First-principles data

Formula  System  Method  Remark  Segregation energy E_seg (zero: solute substituting in bulk IrAl, negative: bound) [eV]
Cl substituting for Ir at the Σ3 (111)[1-10] symmetric tilt grain boundary in CsCl-type IrAl  substituting on the most compressed Ir site, one solute atom per 0.62 nm²  r²SCAN  not checked against measurements; the solute relaxes over 1 Å off that site  -1.21